HSE06 predicts that the (11-20) surface of Sr2IrZn (space group R3m) (6.5 Å film) has a density of states within about 0.2 eV of the Fermi level of 0.619 states/eV per atom.